SiH₂I₂(a) → SiHI₂(a) + H(a) on Si-terminated NiSi₂(111) predosed to a coverage of 15.6 Ni atoms/nm², in-plane cell area 1.15 nm² by rev-vdW-DF2 → length of the breaking Si-H bond in the transition state 2.42 Å, abs(ν_imag) at the TS, rigid slab 218 cm⁻¹, Bader charge on the adsorbate in the transition state (net) -0.10 e, ZPE(TS) − ZPE(reactant state) -0.03 eV
bare NiO(100), etch step SOCl2(g) → Cl (on 1 Ni) + SOCl (on 2 Ni and 1 O), with the surface's Ni-O parted (SOCl2 breaking its S-Cl bond), 1.38 nm² cell by RPBE//r2SCAN+rVV10 (remark: not checked against measurements; no Hubbard U) → energy of reaction, separated reactants to product -0.39 eV
a Si dangling bond (backed by three O) with added CH3 near the interface of SiO2 on the polar faces of 4H-SiC, 4.6 Å into the amorphous SiO2 from interface 1, the Si face, (0001), of 4H-SiC against SiO2 by HISS (remark: one site in one model; shallow levels aren't counted; a lower structure may be missing) → thermodynamically stable charge state over the entire 4H-SiC band gap 0.00 e
atomic Si adsorbed on Ir(211) precovered with 3.7 Si per nm², 1.09 nm² cell by rev-vdW-DF2 → shortest adsorbate-to-substrate Si–Ir bond distance 2.46 Å, shortest Si-Si bond length at the adsorbate/surface interface 2.77 Å
gas-phase reaction RuO(NH₂)F₃ + NH₃ → RuO(NH₂)₂F₂ + HF by transition-state theory with Eckart tunneling on ωB97M-V//ωB97X-D3(BJ) (remark: this method missed its lab check on rates; overstated, as the saddle lies below the reactants) → log10 k at 100 °C (high-pressure limit, k in cm³ molecule⁻¹ s⁻¹) -11.8, log10 k at 200 °C (high-pressure limit, k in cm³ molecule⁻¹ s⁻¹) -12.3, log10 k at 300 °C (high-pressure limit, k in cm³ molecule⁻¹ s⁻¹) -12.6, log10 k at 400 °C (high-pressure limit, k in cm³ molecule⁻¹ s⁻¹) -12.7
pristine (001) surface of β-Mo₂N, ordered monolayer of the carboxylic acid C5H10O2 (R-COOH → RCOO* + ½ H2, R = butyl), molecules packed at 3.69 per nm², 2 to a cell by BEEF-vdW on rev-vdW-DF2 geometries (remark: not checked against measurements; r2SCAN+rVV10's magnetism here may be an artefact) → bare-substrate work function 4.06 eV
amorphous gallium zinc oxide with an atomic Ga:Zn ratio of 1:1, O atom (bonded to 2 Ga and 1 Zn; 3.08 Å from the defect) at an O vacancy (charge 0; the missing O was bonded to 2 Ga and 1 Zn; nearest metals Ga at 1.5 Å, Ga at 1.7 Å, Zn at 2.5 Å, Ga at 3.5 Å and Ga at 3.8 Å) by DFT (r2SCAN) (remark: not checked against measurements; a learned potential made the glass; with the core hole its sign may differ) → initial-state chemical shift of the O 1s binding energy from its mean in the defect-free film 0.10 eV, initial-state chemical shift of the O 1s XPS binding energy from the same atom's defect-free value -0.08 eV
hydrogen interstitial close to the amorphous Al₂O₃/amorphous SiO₂ interface, host a-SiO₂, depth from interface 1: 3.6 Å, bonded neighbors: 1 O at q = +1, 1 Si at q = -1 by hybrid DFT (HSE06) (remark: one site in one model) → net spin polarization N↑ − N↓ in charge state 0 1 μB, atomic charge of H in the intrinsic atomic orbital basis, charge state 0 0.01 e, largest Hirshfeld atomic magnetic moment, on H, in charge state 0 0.86 μB
Hf(CpH)Cl2 adsorbed on Hf/N-terminated HfN(100) by optB88-vdW//rev-vdW-DF2 (remark: the same calculation in rev-vdW-DF2 missed its lab check) → formation energy ΔE_f with respect to solid hafnium and gaseous CH₄, HCl and H₂ -0.85 eV
Co-site Mo at the Si-terminated CoSi₂(111)–BLG coincidence interface, 1 solute atom/1.10 nm², supercell matching 3:7 surface cells, rotation θ = 10.9°, ε(graphene) = 0.1%, 0.1% by rev-vdW-DF2 (remark: not checked against measurements; an idealized interface, with no sites tried inside the graphene; a lower, rearranged form isn't counted) → segregation energy from its most stable form, off the lattice sites beside an empty Co site, in bulk CoSi2 (negative if bound) (most stable site) -0.53 eV
MoSi2 in I4/mmm, B trapped at a vacancy of Si, B next to 5 Si and 5 Mo, including the vacancy's formation, B taken from B2H6 with release of H2, removed Si referred to the pure element by r2SCAN+rVV10 on rescaled r2SCAN geometries (remark: not checked against measurements; vacancy energies converge slowly with the cell's size in this crystal) → solution energy E_sol excluding zero-point energy 1.70 eV, E_sol incl. r2SCAN ZPE 1.31 eV
diamond-cubic Ge in Fd-3m, Al on Ge's site next to interstitial F, at the measured lattice, charge 0, C1 but nearly Cs symmetry, local vibrational mode: the 2nd highest of 4, an asymmetric Ge-Al-Ge stretch by DFT (r2SCAN) (remark: the cell may be too small) → harmonic vibrational frequency 409 cm⁻¹, harmonic vibrational frequency (64-site supercell, single k-point) 411 cm⁻¹